Compound  Space group  System  Theory  Remark  Result
CO<sub>2</sub> adsorbed on Si<sub>0.5</sub>Ge<sub>0.5</sub>(100) with OH on the Si and H on the Ge of each dimer, on alternate sides of the row  -  coverage 0.82 per nm², intact  ωB97M-V//r2SCAN+rVV10  not checked against measurements; one random arrangement of the alloy; at best metastable, as a reacted form is lower in r2SCAN+rVV10  electronic adsorption energy ΔE<sub>ads</sub>, exothermic negative -0.35 eV
α-GeSe  Pnma  Ga on Ge's site  r2SCAN+rVV10  -  Q<sub>Bader</sub>(Ga), q = +1 1.02 e; Q<sub>Bader</sub>(Ga), q = 0 0.75 e; Q<sub>Bader</sub>(Ga), q = -1 0.55 e
amorphous InGaZnO_x (In/Ga/Zn molar ratio 1/1/4)  -  O atom (bonded to 1 In, 1 Ga and 2 Zn at 1.89 to 2.17 Å), defect-free, quenched sample 3  r2SCAN with semicore states  such values missed their lab check; a learned potential made the glass  ¹⁷O C_Q -2.89 MHz
phosphosilicate glass with one P to eight Si (modelled as Si32P4O74)  -  one HF molecule, at one cell's bottleneck, in a ring of 7 Si, 2 P and 9 O atoms, centred 2.3 Å from the nearest atom of the undisturbed glass, closest contact H to O 1.70 Å, at the transition state  r2SCAN+rVV10  the glass is a bond-switching model  highest harmonic normal-mode frequency of the gas species with the glass network fixed 3670 cm⁻¹; 2nd highest harmonic frequency of the guest (host atoms fixed) 700 cm⁻¹; 3rd largest harmonic wavenumber of the guest species with the host immobilized 580 cm⁻¹; 4th highest harmonic vibrational wavenumber of the guest in the rigid glass 260 cm⁻¹; 5th highest harmonic vibrational wavenumber of the guest in the rigid glass 110 cm⁻¹
wurtzite GaN with Mg on 8.33% of the cation sites and Ti on 8.33% of the cation sites  -  (0001) film at -2% biaxial strain, one quasi-random Ga40Mg4Ti4N48 cell, single domain  LDA  not checked against measurements  elastic constant C<sub>11</sub> 360 GPa; elastic constant C<sub>12</sub> 166 GPa; elastic constant C<sub>13</sub> 118 GPa; elastic constant C<sub>33</sub> 389 GPa; elastic constant C<sub>44</sub> 80 GPa
bare Ru(0001) vs. methylated a-SiO<sub>2</sub> as a SiOCH model (2.8 nm⁻² Si-CH<sub>3</sub>, 1.4 nm⁻² OH)  -  initial uptake of bis(ethylcyclopentadienyl)ruthenium after the inhibitor diethyl disulfide (100 Pa; a layer with a one-molecule gap in each cell wherever it stays), precursor at 10 Pa  transition-state theory on rev-vdW-DF2//r2SCAN+rVV10 (no better than guessing on published processes)  this method missed its lab check on sticking probabilities; first steps on ideal surfaces, not a film's selectivity; one patch of a glass that a learned potential made; the limits are for a further step that takes 1 s or no time; the slab may have a lower form; this approach missed its lab check on selectivity; uptake on Ru(0001) is rough; uptake on SiOCH may be too high  lower estimate of log10 of the relative uptake rate, Ru(0001) vs. SiOCH, at T = 150 °C 19.1; upper limit of log10(R_Ru(0001)/R_SiOCH) for uptake at 150 °C 22.0
transformation of surface-bound Mo(NH<sub>2</sub>)Br into surface-bound Mo(HBr)(NH) on the Mo/N-terminated (001) facet of β-phase Mo<sub>2</sub>N  -  -  harmonic transition-state theory on optB88-vdW//rev-vdW-DF2  the same calculation in rev-vdW-DF2 missed its lab check on barriers; only an estimate, as no saddle converged  common logarithm of the rate constant of the back reaction in s⁻¹ at 300 °C 12.2
B-doped wurtzite AlN with B on 4.17% of cation sites  -  (0001) film at +1% biaxial strain, one quasi-random Al46B2N48 cell  r2SCAN+rVV10  this method missed its lab check  squared thickness-mode coupling factor k_t² 8.4 %
amorphous InGaZnO_x (In/Ga/Zn molar ratio 1/3/2)  -  O atom (bonded to 1 In, 1 Ga and 1 Zn; 2.26 Å from the defect) at an O vacancy (charge +2; the missing O was bonded to 1 In and 3 Ga; nearest metals Ga at 2.2 Å, In at 2.3 Å, Ga at 2.5 Å, Ga at 2.6 Å and Ga at 3.0 Å)  LAK on r2SCAN geometries  such values missed their lab check; a learned potential made the glass  ¹⁷O C_Q 4.46 MHz
gas-phase dissociative ionization e⁻ + SnH2(OMe)2 → SnH(OMe)2 + H⁺ + 2 e⁻  -  -  B2GP-PLYP-D3(BJ)//ωB97X-D3(BJ)  not checked against measurements  thermochemical threshold at 0 K 16.56 eV
pre-reactive complex in the gas-phase insertion reaction of PtCl2(CO)2 with SiCl2 to give Pt(SiCl3)Cl(CO)2  -  total electron spin 0  ωB97M-V//ωB97X-D3(BJ)  not checked against measurements  enthalpy minus the summed enthalpies of the isolated reactants, all at 298 K -36.0 kJ/mol
gas-phase dissociation Si(OH)(OEt) → Si(OEt) + OH  -  -  r2SCAN-D4//ωB97X-D3(BJ)  not checked against measurements  0 K bond dissociation energy 5.16 eV
SiH2I2 adsorbed on Si-terminated CoSi2(111) precovered with 4.0 (Cp) per nm²  -  1.49 nm² cell  rev-vdW-DF2  this method missed its lab check on clean surfaces; the clean surface's cell may differ in width  change in adsorption energy relative to the clean surface (positive = weaker binding) -0.02 eV
polar orthorhombic (Pca21) Hf0.5Zr0.5O2  -  (111) film at -3% biaxial strain, one quasi-random Hf16Zr16O64 cell, uniform polarization reversal through the tetragonal structure  r2SCAN+rVV10  the tetragonal structure is distorted  mean anion travel with respect to the cation sublattice 0.614 Å; path-averaged Z* per anion -1.97 e
4H-SiC  -  N–H complex (N<sub>i</sub>–H<sub>i</sub>), 4H polytype, charge +1, spin 1/2, about Cs symmetry  PBEsol on HSE06 geometries  -  total net spin on carbon atoms 0.45 electrons; total net spin on hydrogen atoms 0.01 electrons; total net spin on nitrogen atoms 0.36 electrons; total net spin on silicon atoms 0.18 electrons
reaction in which HF cleaves the Ti–N bond of Ti(OH)<sub>3</sub>-NH<sub>2</sub>, a model fragment of an oxidised titanium nitride surface, in an aqueous medium  -  3 further explicit waters, etchant at 1 mol/L, a path on which the metal first binds the new group  ωB97M-V/C-PCM//B3LYP-D4  this method missed its lab check; the metal has fewer neighbors than in many solids, so may react far more easily than its film; the metal may hold too few waters; ωB97M-V's barriers on metals are below measured ones  Δ‡G at 25 °C (greatest increase from the reactants or any preceding local minimum) 29.2 kJ/mol; per-bond log10 TST rate (rate in s⁻¹) for 1 M etchant at T = 25 °C 7.7
YAG (Y<sub>3</sub>Al<sub>5</sub>O<sub>12</sub>)  Ia-3d  C interstitial (C<sub>i</sub>), in the growth that favours it most, with chemical potentials relative to the elements of 0 eV for C  r2SCAN with HSE06 band edges  a lower state may be missing; an unsure finite-size correction; not checked against measurements  formation energy at the VBM for charge state +4 -5.44 eV; formation energy at the VBM for charge state +3 -2.56 eV
single Hf adatom on free-standing monolayer h-BN with an H-terminated six-atom ring vacancy (6 rim atoms, one H each)  -  -  r2SCAN+rVV10  this method missed its lab check  transition-state energy relative to the isolated atom, for passage through the sheet -0.90 eV; transition-state energy for passing through the sheet, relative to bulk Hf 5.79 eV; energy difference between the penetration transition state and an adatom on the pristine sheet, positive if the transition state is higher -0.03 eV
unpassivated MgO(100) surface  -  etch step *OH + *OH → *O + H2O(g) (H2O forming from OH and a neighbouring OH; once the site has reacted with 2 HCl), 1.41 nm² cell  HSE06-D3(BJ)//r2SCAN+rVV10  not checked against measurements; includes a rearrangement after desorption  energy required to desorb the volatile reaction product -0.17 eV
gas-phase dissociation GaMeI2 → GaMeI + I  -  -  ωB97M-V//ωB97X-D3(BJ)  not checked against measurements  0 K bond dissociation energy 2.99 eV
sodium platinum oxide (NaPt<sub>3</sub>O<sub>4</sub>)  Pm-3n  r2SCAN structure  HSE06 + Boltzmann transport with a constant mean free path  the same calculation in r2SCAN missed its lab check  ordinary low-field Hall coefficient R<sub>H</sub> at 295 K (negative for electrons) 0.172 ×10⁻¹⁰ m³/C
gas-phase reaction SnMe3(NC4H8) → SnMe3 + NC4H8  -  NC4H8: pyrrolidino  r2SCAN-D4//PBE0-D3(BJ)  not checked against measurements  enthalpy of bond dissociation at 298 K 230.5 kJ/mol
gallium phosphide (GaP)  -  Mg interstitial (Mg<sub>i</sub>), charge +2  r2SCAN  -  Mg self-force constant (same in all directions) 9.0 eV/Å²
one Ni atom on a free-standing 1H-TaS<sub>2</sub> sheet with an O impurity on one S site of the upper surface  -  where it lands from below  rev-vdW-DF2  -  net Bader charge of Ni 0.16 e; Hirshfeld moment on Ni 0.00 Bohr magnetons; net magnetic moment (spin) 0 Bohr magnetons; closest Ni–S distance 2.10 Å; closest Ni–Ta distance 2.65 Å